Simulation summary

## Pt5InGe (space group P4/mmm), Cu replacing Pt (CuPt) (12-fold site), 1 in 20
HSE06 results
substitution energy: -0.05 eV

## Mg2Cd3S2Se3 (space group Cm)
PBEsol+D3(BJ) results
mean electron effective mass: 0.14 electron masses

## MgHfBi, (100) thin film, about 11 Å thick ({110} on the underlying tetragonal axes)
optPBE-vdW results
work function: 4.08 eV

## MgZn6O7 (space group R3m), neutral Zn vacancy defect (VZn) (site 3 of 6), 42-atom cell
r²SCAN results
mean outward shift of the defect site's first shell of neighbours: 0.253 Å
largest shift of a host atom: 0.281 Å

## Ti4BN2 (space group Cmcm)
WC results
density of states within about 0.4 eV of the Fermi level: 0.490 states/eV per atom

## RhPtCu4 (space group P4/mmm)
PET-OMat-S (machine-learned potential) results
shear modulus (Hill average): 53.96 GPa
Young's modulus (Hill average): 146.5 GPa
elastic constant C11: 246.2 GPa
elastic constant C12: 126.0 GPa
elastic constant C13: 159.8 GPa
elastic constant C33: 176.8 GPa

## lanthanum scandium oxide (space group P-6m2), neutral O vacancy defect (VO), 45-atom cell
GGA-PBEsol results
remark: doubtful: the moment doesn't fit the electron count, so bands are partly filled on this k-mesh
net spin moment of the cell: 1 μB
largest spin moment on one atom: 0.051 μB

## GaAl2As3 (space group Pmn21), (100)-oriented surface, 8.0 Å film
PET-OMAD-S (machine-learned potential) results
surface energy: 0.73 J/m²

## Au2CuIn2Sn (space group R3m), neutral antisite Cu on the Au sublattice (CuAu) (next to 1 Cu, 4 In and 3 Sn), 24-atom cell
BEEF-vdW results
density of states within about 0.4 eV of the Fermi level: 0.356 states/eV per atom

## tantalum(IV) chloride (space group C2/m)
HISS results
calculated widest gap near the Fermi level: 2.546 eV
calculated gap between filled and empty levels: 2.546 eV

## V8GaC4 (space group P-1), neutral vanadium vacancy defect (Va_V) (site 2 of 4), 26-atom cell
r²SCAN results
mean outward shift of the defect site's first shell of neighbours: 0.024 Å
largest shift of a host atom: 0.104 Å

## Y3In3TiS8 (space group R-3m), Se replacing S (SeS) (5-fold site), 1 in 16
GGA-PBEsol results
substitution energy: 0.31 eV